Simulation summary

Compound  Case  Theory  Result
gas-phase protolysis ScCp3 + CH3OH → Sc(CH3O)Cp2 + CpH  -  ωB97X-D3(BJ)  Sc–O internuclear separation for the new bond in the first-listed product 1.90 Å; Mayer bond order (MBO) of the newly formed Sc–O bond in the first product 0.91; Hirshfeld partial charge on the Sc atom of the first product 0.49 e; d(H–C) of the new bond in the second product 1.11 Å; H–C Mayer bond order in the second product (new bond) 0.92
third transition state of the Sc-O cleavage reaction in the aqueous etching of Sc<sub>2</sub>O<sub>3</sub> by H<sub>3</sub>PO<sub>4</sub> (modeled with the ScF<sub>2</sub>(H<sub>2</sub>O)-OSc(OH)<sub>2</sub>(H<sub>2</sub>O) cluster)  3 further explicit waters, etchant at 1 mol/L, a path on which the metal first binds the new group; at this point: Sc-O breaks  B3LYP-D4/C-PCM  Sc–O(leaving group) distance 2.864 Å; imaginary frequency magnitude 140 cm-1